{"compound": "AlF2 on the mixed aluminum/ruthenium-terminated RuAl (110) surface", "method": "r2SCAN+rVV10//rev-vdW-DF2", "remark": "the same calculation in rev-vdW-DF2 missed its lab check; the slab's lower magnetic state isn't used", "formation energy relative to Al(s), HF(g) and H2(g) [eV]": -4.28}
{"compound": "SiH3 adsorbed on Mo(321) with an I precoverage of 6.3 nm⁻²", "system": "supercell area of 1.11 nm²", "method": "r2SCAN+rVV10//rev-vdW-DF2", "remark": "the same calculation in rev-vdW-DF2 missed its lab check on clean surfaces", "formation energy w.r.t. SiH4(g) + H2(g) [eV]": -1.84, "adsorption energy relative to that on the clean surface (positive = destabilized) [eV]": 0.89}